First-principles data

When a neutral O vacancy in a sheet of SnO (36-atom cell, O-rich) is calculated with DFT-PBE, the ΔEf is 4.0 eV.